Simulation summary

With DD-PBE0 on HSE06 geometries, we obtain for Fe incorporated on the Hf sublattice in monoclinic HfO2 (charge -1, spin 5/2, about C1 symmetry, nucleus: O with 1 Fe at 1.97 Å and 2 Hf at 2.05 to 2.11 Å, 1.97 Å from the atom with the most spin) a ¹⁷O Fermi contact term of -13.4 MHz, a ¹⁷O dipolar hyperfine coupling T (A∥ = a_iso + 2T) of -2.46 MHz, an oxygen-17 quadrupole coupling constant (QCC) of -2.16 MHz and a net unpaired spin inside the atomic Voronoi polyhedron of 0.142 electrons.

Calculations on the H–Si complex (H(i)–Si(Al)) in alpha-Al2O3 (R-3c) (charge -1, spin 1/2, about C3 symmetry, nucleus: O with 4 Al at 1.85 to 1.98 Å, 3.94 Å from the atom with the most spin, mean of 3 alike) with r²SCAN on HSE06 geometries (remark: in a test radical the isotropic part was over 25% off the all-electron value) yield a ¹⁷O Fermi contact term of -5.20 MHz and a ¹⁷O dipolar hyperfine coupling T (A∥ = a_iso + 2T) of -0.45 MHz.

Calculations on interstitial Au in α-quartz SiO2 (P3221) (charge 0, spin 1/2, about C1 symmetry, nucleus: O with 2 Si at 1.63 to 1.64 Å and 1 Au at 2.33 Å, 2.33 Å from the atom with the most spin) with r²SCAN on HSE06 geometries (remark: this charge is never the stable one; in a test radical the isotropic part was over 25% off the all-electron value) yield a ¹⁷O Fermi contact term of -42.5 MHz and a ¹⁷O dipolar hyperfine coupling T (A∥ = a_iso + 2T) of -6.47 MHz.

With PBEsol on HSE06 geometries, we obtain for the N–N complex (N(O)–N(O)) in beta-Ga2O3 (C2/m) (charge +1, spin 1/2, on the O site with 3 Ga at a mean 1.87 Å and the O site with 3 Ga at a mean 1.87 Å, about C2h symmetry, nucleus: O with 4 Ga at 1.87 to 2.08 Å, 2.7 Å from the atom with the most spin, mean of 4 alike) (remark: this charge is never the stable one) a ¹⁷O Fermi contact term of 1.28 MHz, a ¹⁷O dipolar hyperfine coupling T (A∥ = a_iso + 2T) of -4.31 MHz, an oxygen-17 quadrupole coupling constant (QCC) of -2.30 MHz and a net unpaired spin inside the atomic Voronoi polyhedron of 0.024 electrons.

Calculations on a vacant Ge site in α-quartz GeO2 (charge -3, spin 1/2, about C1 symmetry, nucleus: O with 2 Ge at 1.74 to 1.75 Å, 2.95 Å from the atom with the most spin) with DD-PBE0 on HSE06 geometries (remark: this charge is never the stable one) yield a ¹⁷O Fermi contact term of -7.03 MHz, a ¹⁷O dipolar hyperfine coupling T (A∥ = a_iso + 2T) of -1.83 MHz, an oxygen-17 quadrupole coupling constant (QCC) of -7.53 MHz and a net unpaired spin inside the atomic Voronoi polyhedron of 0.009 electrons.

With PBEsol on HSE06 geometries, we obtain for the vacancy–vacancy complex (Va(Zn)–Va(O)) in InGaZnO4 (P2/m) (Ga and Zn ordered in rows, charge +1, spin 1/2, on the O site with 2 Ga and 2 Zn at a mean 1.99 Å, about C1 symmetry, nucleus: O with 2 Ga at 1.84 Å and 1 Zn at 2.20 Å, 3.01 Å from the atom with the most spin) a ¹⁷O Fermi contact term of -6.06 MHz, a ¹⁷O dipolar hyperfine coupling T (A∥ = a_iso + 2T) of -18.9 MHz, an oxygen-17 quadrupole coupling constant (QCC) of -3.83 MHz and a net unpaired spin inside the atomic Voronoi polyhedron of 0.120 electrons.

With DD-PBE0 on HSE06 geometries, we obtain for P incorporated on the Si sublattice in hafnon (HfSiO4) (charge 0, spin 1/2, about C2 symmetry, nucleus: O with 1 Si at 1.63 Å and 2 Hf at 2.12 to 2.26 Å, 3.31 Å from the atom with the most spin, mean of 2 alike) (remark: this charge is never the stable one) a ¹⁷O Fermi contact term of -6.70 MHz, a ¹⁷O dipolar hyperfine coupling T (A∥ = a_iso + 2T) of -1.00 MHz, an oxygen-17 quadrupole coupling constant (QCC) of -2.71 MHz and a net unpaired spin inside the atomic Voronoi polyhedron of 0.015 electrons.

With PBEsol on HSE06 geometries, we obtain for Cu incorporated on the Zr sublattice in monoclinic ZrO2 (P2_1/c) (charge -2, spin 1/2, about C1 symmetry, nucleus: O with 1 Cu at 1.96 Å and 3 Zr at 2.13 to 2.25 Å, 1.96 Å from the atom with the most spin) a ¹⁷O Fermi contact term of -33.0 MHz, a ¹⁷O dipolar hyperfine coupling T (A∥ = a_iso + 2T) of -11.4 MHz, an oxygen-17 quadrupole coupling constant (QCC) of -1.98 MHz and a net unpaired spin inside the atomic Voronoi polyhedron of 0.069 electrons.

Calculations on Cu incorporated on the Ti sublattice in anatase TiO2 (charge 0, spin 3/2, about C2v symmetry, nucleus: O with 2 Ti at 1.90 to 1.94 Å and 1 Cu at 1.99 Å, 1.99 Å from the atom with the most spin, mean of 2 alike) with DFT-HSE06 (remark: a lower, rearranged state exists) yield a ¹⁷O Fermi contact term of -21.3 MHz, a ¹⁷O dipolar hyperfine coupling T (A∥ = a_iso + 2T) of -6.46 MHz, an oxygen-17 quadrupole coupling constant (QCC) of -3.77 MHz, an asymmetry parameter of the electric-field-gradient (EFG) tensor of 0.22, a net unpaired spin inside the atomic Voronoi polyhedron of 0.123 electrons and an integrated s spin density inside the atomic PAW sphere of 0.008 electrons.